V6Ga2C (space group P4/mmm, #123) by BEEF-vdW → average DOS within approximately ±0.2 eV of the Fermi level 0.762 states/eV per atom
SmAsSe (space group P4/nmm, #129), (001)-plane biaxial strain: -2.4% by PBEsol → average DOS within approximately ±0.2 eV of the Fermi level 2.793 states/eV per atom, spin polarization near EF 89.05 %, highest spin magnetic moment among all atomic sites 5.183 μB, E_strained − E_unstrained 13.35 meV per atom, avg. in-plane stress (+ = tension) -3.985 GPa
Cu4MnTe4 (space group I-42m) by LDA → average DOS within approximately ±0.2 eV of the Fermi level 0.448 states/eV per atom, spin polarization near EF 36.70 %, highest spin magnetic moment among all atomic sites 3.545 μB
Ti5Ir (space group Cmmm, #65) by LDA → average DOS within approximately ±0.2 eV of the Fermi level 1.725 states/eV per atom
Al3GeN (space group Pm-3m, #221), under 12 GPa pressure by PBEsol → average DOS within approximately ±0.2 eV of the Fermi level 0.225 states/eV per atom
L12 ZrIr3, under 2 GPa pressure by r2SCAN → average DOS within approximately ±0.2 eV of the Fermi level 0.647 states/eV per atom, mean Fermi velocity ⟨vF⟩ 5.340 10⁵ m/s, Voigt–Reuss–Hill shear modulus 169.0 GPa, Hill-averaged Young's modulus 426.6 GPa, elastic stiffness coefficient c11 452.1 GPa, elastic stiffness coefficient c12 222.8 GPa
Ta2Se3 (space group P2_1/m, #11) by MS-PBEl → average DOS within approximately ±0.2 eV of the Fermi level 0.418 states/eV per atom
Zr4PtCu (space group I422) by HSE06 → average DOS within approximately ±0.2 eV of the Fermi level 0.664 states/eV per atom
CaCu3PdZn2 (space group Fmm2, #42), (001) plane strained biaxially by +1.6%, remaining dimensions unchanged by vdW-DF (remark: doubtful) → average DOS within approximately ±0.2 eV of the Fermi level 0.356 states/eV per atom
hematite (Fe2O3), under 2.5 GPa pressure by vdW-DF-cx (remark: doubtful: the result may owe much to the strain of another method's geometry) → average DOS within approximately ±0.2 eV of the Fermi level 0.848 states/eV per atom, spin polarization near EF -99.07 %, highest spin magnetic moment among all atomic sites 0.950 μB; vs experimental value: Fe2O3 (α, R-3c) at ambient pressure: ordered moment = 4.9 μB (for Fe, 4.2 K)
CaAgTe2 (space group P4/mmm, #123) by SG4 → average DOS within approximately ±0.2 eV of the Fermi level 0.490 states/eV per atom, mean Fermi velocity ⟨vF⟩ 5.301 10⁵ m/s
U2Rh2Sn (space group P4/mbm, #127), (001)-plane biaxial strain: +4.5% by LDA (remark: doubtful: the average over energy may be far from the value at the Fermi level itself, and can even change the other way) → average DOS within approximately ±0.2 eV of the Fermi level 2.273 states/eV per atom
MnCo2Ga3 (space group P4/mmm, #123), under 12 GPa pressure by BEEF-vdW → average DOS within approximately ±0.2 eV of the Fermi level 0.414 states/eV per atom, spin polarization near EF -4.30 %, highest spin magnetic moment among all atomic sites 2.171 μB
SrCu (space group Pm-3m) by PBEsol → average DOS within approximately ±0.2 eV of the Fermi level 0.787 states/eV per atom, mean Fermi velocity ⟨vF⟩ 5.859 10⁵ m/s, Voigt–Reuss–Hill shear modulus 18.80 GPa, Hill-averaged Young's modulus 47.59 GPa, structural energy difference relative to the P63/mmc form 168.0 meV per atom, Poisson's ratio (Hill) 0.266
TiAl2 (space group Cmcm, #63) by LDA → average DOS within approximately ±0.2 eV of the Fermi level 0.734 states/eV per atom
TaTiMn (space group Imma, #74), constrained to the TaVMn lattice by r2SCAN → average DOS within approximately ±0.2 eV of the Fermi level 0.642 states/eV per atom
IrRh6In (space group P4/mmm, #123), +1.5% [001] uniaxial strain by r2SCAN → average DOS within approximately ±0.2 eV of the Fermi level 0.858 states/eV per atom, E_strained − E_unstrained 2.359 meV per atom, axial stress under uniaxial loading (tensile positive) 3.670 GPa
FeCo3Pt (space group P2_1/m, #11), (001)-plane biaxial strain: +0.75% by HISS (remark: doubtful: the cells may be in different spin or electronic states, so their differences needn't come from the stated change) → average DOS within approximately ±0.2 eV of the Fermi level 0.207 states/eV per atom, spin polarization near EF -18.12 %, highest spin magnetic moment among all atomic sites 3.413 μB
In2AlP3 (space group C2/m), +1.5% biaxial strain in the (001) plane by WC → average DOS within approximately ±0.2 eV of the Fermi level 0.320 states/eV per atom, avg. in-plane stress (+ = tension) 1.650 GPa
Ta2Mn3Al (space group P4/mmm), -2.4% biaxial strain in the (110) plane by LDA → average DOS within approximately ±0.2 eV of the Fermi level 0.948 states/eV per atom, spin polarization near EF -61.33 %, highest spin magnetic moment among all atomic sites 0.771 μB
CaScTl6 (space group P4/mmm, #123) by N12 → average DOS within approximately ±0.2 eV of the Fermi level 0.676 states/eV per atom
SrAg6Si2 (space group P4/mmm, #123) by LDA → average DOS within approximately ±0.2 eV of the Fermi level 0.290 states/eV per atom
VMo4Sn (space group Cmmm), at 3 GPa by r2SCAN → average DOS within approximately ±0.2 eV of the Fermi level 0.912 states/eV per atom
Ba2WInO6 (space group Fm-3m, #225), constrained to the Ba2WAlO6 lattice by r2SCAN → average DOS within approximately ±0.2 eV of the Fermi level 0.714 states/eV per atom, Voigt–Reuss–Hill shear modulus 106.4 GPa, Hill-averaged Young's modulus 283.8 GPa, elastic stiffness coefficient c11 473.8 GPa, elastic stiffness coefficient c12 189.8 GPa, elastic stiffness coefficient c44 87.62 GPa